Calculated properties

Formula & Symmetry & Functional & Remark & Result \\
\hline
PaCoTlSe3 & #63 & r2SCAN+rVV10 & - & plasma frequency 0.77 eV; rms Fermi velocity 1.68 ×10⁵ m/s; resistivity times mean free path 146 ×10⁻¹⁶ Ω m²; lowest plasma frequency 0.17 eV; highest plasma frequency 1.18 eV; resistivity times mean free path along best axis 64.1 ×10⁻¹⁶ Ω m² \\
TiRh4Pt4 & Cm & r²SCAN & - & resistivity times mean free path along worst axis 12.3 ×10⁻¹⁶ Ω m² \\
Sr2CeOsO6 & P21/c & r²SCAN & - & volume 14.2 Å³/atom \\
AsP2BrO8 & #12 & r²SCAN & - & mean electron effective mass 0.59 m_e \\
Tm3CeS6 & #11 & HSE & 4f levels left out & theoretical least direct gap 1.81 eV \\
ternary skutterudite Sn3Co2Se3 & - & r²SCAN & - & elastic constant (C11) 168 GPa; elastic constant (C12) 45.2 GPa; elastic constant (C13) 56.3 GPa; elastic constant (C33) 165 GPa; elastic constant (C44) 68.6 GPa; elastic constant (C14) 12.1 GPa \\
Am3Mn4LaO12 & #6 & r2SCAN+U & - & formation energy -2.78 eV/atom \\
TcLa6I10 & #2 & r2SCAN+rVV10 & - & nearest neighbours (La–Tc) 2.83 Å; nearest neighbours (La–I) 3.16 Å \\
PuCe3Ca2N6 & #12 & r²SCAN & - & resistivity times mean free path along worst axis 71.2 ×10⁻¹⁶ Ω m²; spin polarisation of current 98 % \\
HfTi2Nb & P4/mmm & r²SCAN & - & plasma frequency 3.60 eV; rms Fermi velocity 3.19 ×10⁵ m/s; resistivity times mean free path 13.1 ×10⁻¹⁶ Ω m²; lowest plasma frequency 3.26 eV; highest plasma frequency 3.75 eV; resistivity times mean free path along best axis 11.7 ×10⁻¹⁶ Ω m² \\
La6As2TeS3 & #12 & r2SCAN+rVV10 & - & states at Fermi level with spin-orbit coupling 0.41 per eV per atom \\
C11H19ClNNbOSi & #2 & r2SCAN+rVV10 & - & energy above hull 133 meV/atom; cohesive energy 4.60 eV/atom; density 1.61 g/cm³ \\